[transition-state theory on ωB97M-V//r²SCAN+rVV10] Ge(111) with one H on each top Ge atom, etch step (*Ge)3Ge(CH3) + HCl(g) → (*Ge)2GeCl(CH3) + *GeH (HCl breaking the Ge-Ge back bond), 1.25 nm² cell (remark: r2SCAN+rVV10 missed its lab check on barriers; a lower path may exist): log10 of the rate per vacant site in s⁻¹ for barrier crossing from the gas phase, 1 Torr and 25 °C = -27.9, log10 of the rate per vacant site in s⁻¹ for barrier crossing from the gas phase, 1 Torr and 250 °C = -14.8, log10 of the rate per vacant site in s⁻¹ for barrier crossing from the gas phase, 1 Torr and 600 °C = -7.6, lg(k/s⁻¹) at 25 °C, reactant already adsorbed = -20.9
[TASK] vacant N site with F introduced at the defect near the boundary between Si2N2O and (001)-oriented Si, 0.2 Å into the Si from interface 1 (remark: one site in one model; one charge is only metastable; the same calculation in HSE06 missed its lab check): thermodynamic transition level ε(+2/+1) relative to the Si valence band maximum = -0.11 eV, thermodynamic transition level ε(+2/0) relative to the Si valence band maximum = -0.14 eV, thermodynamic transition level ε(+1/0) relative to the Si valence band maximum = -0.17 eV, thermodynamic transition level ε(0/-1) relative to the Si valence band maximum = 1.48 eV, thermodynamic transition level ε(0/-2) relative to the Si valence band maximum = 1.45 eV, thermodynamic transition level ε(-1/-2) relative to the Si valence band maximum = 1.42 eV
[LAK on r²SCAN geometries] a-Ga-Zn-O (cation ratio Ga:Zn = 1:5), Zn atom (bonded to 4 O at 1.94 to 2.03 Å) (the lower in coupling of 2 such), defect-free, quenched sample 5 (remark: such values missed their lab check; a learned potential made the glass): ⁶⁷Zn quadrupolar coupling constant C_Q = 18.6 MHz
[DFT (r2SCAN)] Pd at the Cu(111)/Ti(0001) coincidence interface, substituting on the most compressed Cu site, one solute atom per 0.66 nm², matched at 4:3 surface cells, rotated by 30°, Ti strained by -0.6% and -0.6% (remark: not checked against measurements; an idealized interface, with no sites tried inside the Ti): solute segregation energy, referenced to a substitutional site in bulk Cu (negative values favour segregation) = -0.01 eV
[r²SCAN+rVV10] fluorinated wurtzite ZnO(10-10), with 11.9 F per nm², surface Zn atom (bonded to O and 2 F, and to Cl of the adsorbate; 0.2 Å below the adsorbate-free surface's top heavy atom) beside intact adsorbed SiMe3Cl, coverage 0.75 per nm² (remark: the surface is metastable, as it has a lower form; at best metastable, as a reacted form is lower; a bond of the surface opens): bond length d(Zn-O) = 1.88 Å, min. Zn-F bond distance = 1.91 Å, distance from Zn to its farthest bonded F neighbor = 1.94 Å, length of the Zn-Cl bond to the adsorbed species = 2.38 Å
[PBEsol with a finer k-mesh on r²SCAN+rVV10 geometries] (001)-oriented polar orthorhombic Hf0.5Zr0.5O2 film (space group Pca2_1) between two short-circuited RuAl(110) electrodes, 8 cation planes thick, ordered alloy, CsCl-type RuAl strained to fit the film, abrupt single-domain model, polarization counted from cubic fluorite, with 1/2 F added for each outermost cation at its top interface, polarized toward the top interface (remark: the same calculation in HSE06 missed its lab check): n-type Schottky barrier with polarisation pointing away from the interface = 1.45 eV, electron injection barrier at the electrode to which the polarization points = 1.89 eV, depth of the valence-band maximum below the electrode Fermi level (P away from the interface) = 2.59 eV, EF − EV at the interface that the polarisation points towards = 2.14 eV
[DFT (r2SCAN)] Pca2₁ Hf0.5Zr0.5O2 with Al on 12.5% and Mo on 6.25% of the cation sites, stress-free, one quasi-random Hf13Zr13Al4Mo2O64 cell, single domain, axis 1 the long one and 3 along the polarization as counted from fluorite (remark: not checked against measurements; uncertain, as one strain is very soft): piezoelectric charge coefficient (d33) = -6.2 pm/V, piezoelectric charge coefficient (d31) = -33.4 pm/V, piezoelectric charge coefficient (d32) = 2.1 pm/V, piezoelectric charge coefficient (d15) = -32.6 pm/V, piezoelectric charge coefficient (d24) = -0.1 pm/V
[r²SCAN+rVV10 + SOC] substrate-free 1L 2H-WS2 with one Mn adatom (remark: such values missed their lab check): ε(+2/+1) − Ev = -0.88 eV, Ec − ε(+2/+1) = 2.59 eV, CTL (+2/+1) w.r.t. vacuum = -6.60 eV, ε(+1/0) − Ev = 1.19 eV, Ec − ε(+1/0) = 0.52 eV, CTL (+1/0) w.r.t. vacuum = -4.53 eV
[DFT (r2SCAN)] a-In–Ga–Zn–O with cation ratio In:Ga:Zn = 1:4:1, 12 O atoms (those within 4 Å of the defect) at interstitial H (charge -1; as H on metal; nearest metals Ga at 1.6 Å, Zn at 2.4 Å, Ga at 2.8 Å, Zn at 2.9 Å and Ga at 3.0 Å) (remark: not checked against measurements; a learned potential made the glass; usually not the lowest form at this charge; without the cell's charged background, about 0.2 eV higher per unit of positive charge): average initial-state O 1s core-level binding energy shift relative to the same atoms in the defect-free structure = -0.19 eV
[PBEsol ΔSCF on r²SCAN+rVV10 geometries] hydroxylated (0001) surface of α-Al2O3 with a bridging OH density of 15.3 nm⁻², N atom (in a molecule with no bond to the surface; bonded to 2 H and C; accepting an H bond from O) of intact adsorbed (3-aminopropyl)triethoxysilane, coverage 0.73 per nm² (remark: its lab check passed, but had no case like this): N 1s core ionization energy (relative to the vacuum level of the surface with no adsorbate, calibrated using one experimental peak) = 403.86 eV
[hybrid DFT (HSE06)] unsaturated bond on a Si atom bonded to three C atoms, close to the interface of SiO2 on 4H-SiC(1-100), 0.2 Å into the 4H-SiC from interface 1, total charge 0, reaction: Si• + HF → Si-F + H (remark: one path at one site in one model; the released atom ends up bonded, not free; a higher saddle may be missing; the products have a lower arrangement; not checked against measurements): energy of the transition state relative to the final state = 0.81 eV
[rev-vdW-DF2//r²SCAN+rVV10] (10-14) CoCl2 with one additional CoCl2 unit, ligand transfer Cl* + HCOOH → HCOO* + HCl, which hands HCOO to the added Co atom (originally bonded to 4 Cl), 1.49 nm² cell (remark: not checked against measurements): reactant adsorption energy before reaction (negative means binding) = -1.11 eV, reaction energy ΔE = E(separated products) − E(separated reactants) = 0.17 eV, energy of the adsorbed products relative to the separated reactants, before desorption = -0.06 eV, desorption energy of the product molecule = 0.23 eV, ΔE (separated reactants → separated products, most stable surface structure found) = -0.12 eV
[HISS] interstitial C near the interface of amorphous HfO2 on amorphous InGaZn4O7, 1.7 Å into the amorphous InGaZn4O7 from interface 2, bonded to 3 O at charge +4, bonded to 2 O + 1 Zn at charge +2 (remark: one site in one model; one charge is only metastable; the glass itself may hold the carrier; not converged with the cell's size; the same calculation in HSE06 missed its lab check): thermodynamic transition level ε(+4/+2) relative to the valence band maximum of amorphous InGaZn4O7 = 4.07 eV
[HSE06-D3//r²SCAN+rVV10] SiH3(NMe2) adsorbed on bare β-Si3N4(10-10), coverage 0.76 per nm², intact (remark: not checked against measurements; at best metastable, as a reacted form is lower in r2SCAN+rVV10): adsorbate binding energy Eb (more negative = stronger binding) = -2.83 eV
[r²SCAN on a learned potential's geometries] added nitrogen atom in amorphous Mo2C, mean over cells (remark: a learned potential made the glass): mean jump length along the easiest percolating path = 1.3 Å
[binary-encounter-Bethe (BEB) theory on G0W0 levels//ωB97X-D3(BJ)] gaseous BH2(OEt), name: ethoxyborane (remark: not checked against measurements): total electron-impact ionization cross section Q_ion(12 eV) = 0.0396 Å², total electron-impact ionization cross section Q_ion(15 eV) = 0.749 Å², total electron-impact ionization cross section Q_ion(20 eV) = 2.85 Å², total electron-impact ionization cross section Q_ion(30 eV) = 6.19 Å², total electron-impact ionization cross section Q_ion(50 eV) = 9.06 Å², total electron-impact ionization cross section Q_ion(70 eV) = 9.77 Å²